DFT-r2SCAN run on orthorhombic Sr6ZnGa in Cmmm finished: formation energy from the elements = -0.16 eV per atom
DFT-r2SCAN run on monoclinic Mg2Cd3ZnSe6 in P2/m finished: formation energy from the elements = -0.87 eV per atom